Computed values

* In3Ga2P4Sb (R3m), (11-20) surface, 4.1 Å film: DFT-HSE06 calculated minimum direct energy gap 2.428 eV
* Mg₂La₃Ag (P4/mmm), Au replacing Ag (Au_Ag), 1 in 4: DFT-HSE06 substitutional energy -1.1 eV
* Ru₃Pt₄NiAl₄ (Cm): TM DOS near EF (about ±0.4 eV) 0.748 states/eV per atom
* Y₃NiAlS₇ (P6₃): SCAN+rVV10 highest spin moment of any atom 1.412 μ_B
* NaLiMnI₂Br₂ (C2): PBE0-1/3 net magnetic moment μ 0.7 Bohr magnetons per atom
* AgCd₂GaSe₄ (Cm): TM (remark: doubtful: it includes the strain energy of another functional's geometry) E_form -0.4 eV atom⁻¹
* CsMgBr₃ (caesium magnesium bromide) (P6₃/mmc): HISS calculated minimum direct energy gap 5.901 eV
* AuAg3 (Cmcm), (110) surface, 9.9 Å film: DFT-HSE06 calculated band gap 0.0 eV
* Mg₂Cd₂S₃Se (Cm), neutral Mg vacancy (V_Mg) (next to 4 S), 32-atom cell, from the pure elements: DFT-PBEsol (remark: doubtful) formation energy E_f 5.7 eV
* TiNbMo2 (Fm-3m), neutral Mo vacancy, 32-atom cell, from the pure elements: PET-OMAD-S (machine-learned potential) formation energy E_f 2.2 eV
* Ca₃Ag₂Zn₂P₄ (P3̄m1), Na replacing Ca (Na_Ca) (next to 3 Ag, 6 P and 3 Zn), 1 in 9: PET-MAD-S 1.6 (machine-learned potential) substitutional energy 1.5 eV
* RuPt₅Pd₄ (P4/mmm), (1 1 0) facet, 3.9 Å film: DFT-PBEsol workfunction 5.5 eV